Crystal, Symmetry, System, Functional, Remark, Result
tetragonal Ba2 Ge2 Rh1 Ru1, P-4m2, -0.5% uniaxial strain along [100], DFT-PBEsol, -, lowest zone-centre optic mode frequency (negative when imaginary) 71.75 cm⁻¹
tetragonal Cu1 Ir1, P4mm, -, PET-OMat-S (machine-learned potential), without LO-TO splitting, maximum zone-center phonon frequency (no LO-TO splitting) 237 cm⁻¹
tetragonal Ca1 Ni1 Ru1 Si2, I-4m2, on the lattice of CaPdRuSi2, DFT-HSE06, -, calculated band gap 0.0 eV
tetragonal Cu2 I4 Zn1, P-42m, -, DFT-PBEsol, -, bulk modulus B0 28 GPa
TaRu5Si4, P4/mmm, at 2 GPa, WC, -, DOS within ~0.2 eV of EF 0.367 states/eV per atom
tetragonal Ta1 Ti1 Zn1, P4/nmm, -, DFT-PBEsol, -, electrical resistivity at 300 K 28 μΩ·cm
tetragonal Ga1 Hf2 Ni1, P4/mmm, -, r2SCAN+rVV10, -, heat of formation -0.4 eV/atom
orthorhombic C1 N3 V2 W2, Cmmm, -, DFT (LDA), -, volume 9 A^3/atom
monoclinic Cs4 Ir1 O4, C2/m, -, DFT-PBEsol, -, highest spin moment of any atom 1.256 μ_B
orthorhombic Lu3 O7 Ta1, C222_1, on the lattice of La3TaO7, DFT-r2SCAN, -, lowest zone-centre optic mode frequency (negative when imaginary) -84.69 cm⁻¹; average ε∞ 4.114; zero-frequency electronic refractive index (directional average) 2.028
triclinic Al2 Ba2 Ga2 S3 Se5, P1, -, DFT-PBEsol, -, aggregate compressional wave velocity VP 3.591 km s⁻¹; polycrystalline transverse sound velocity 2.018 km s⁻¹; ΘD (elastic) 223.2 K
tetragonal Au2 Cs1 H6 Rb1, I-4m2, -, SevenNet-0 (machine-learned potential), -, largest normal-mode wavenumber at the simulation cell's Brillouin-zone center 1735 cm⁻¹
triclinic H4 In3 Te4 Tl1, P1, -, r2SCAN+D3(BJ), -, average electron effective mass 0.40 m₀
rhombohedral Hg2 Mg2 Se3 Te1, R3m, +2% biaxial strain in the (11-20) plane, DFT (LDA), -, calculated band gap 0.0 eV
Ga2S2Se, Cc, -, DFT-HSE06, -, calculated minimum vertical band gap 2.848 eV
CsRb2Br3, P-3m1, -, DFT-r2SCAN, -, calculated minimum vertical band gap 4.865 eV
orthorhombic Si4 Ti2 V1 W1, Pmm2, -, DFT-r2SCAN, -, mass density 6.433 g cm⁻³; nearest-neighbor distance averaged over all atoms 2.567 Å; cell length a 2.934 Å; cell length b 7.991 Å; c-axis lattice parameter 4.875 Å; average nearest-neighbor distance at the 12-coordinate V site 2.707 Å
rhombohedral As2 S1 Se2, R-3m, -0.75% biaxial strain in the (0001) plane, rev-vdW-DF2, -, calculated minimum vertical band gap 0.404 eV
tetragonal Be1 S2 Zn1, P-4m2, -1.5% biaxial strain in the (001) plane, DFT-HSE06, -, calculated minimum vertical band gap 4.265 eV
monoclinic S5 Te1 Y4, C2/m, -, DFT-PBEsol, -, bulk modulus B0 38 GPa
rhombohedral F6 Sr1 Ti1, R-3m, -, DFT (LDA), -, average electron effective mass 3.83 m₀
HgIn2Se2, R-3m, -, DFT-r2SCAN, -, heat of formation -0.5 eV/atom
tetragonal Mg4 O5 Zn1, I4/m, -, DFT-HSE06, -, volume 9 A^3/atom
tetragonal Mo2 Ta1, P4/mmm, -, DFT (LDA), -, DOS within ~0.2 eV of EF 0.472 states/eV per atom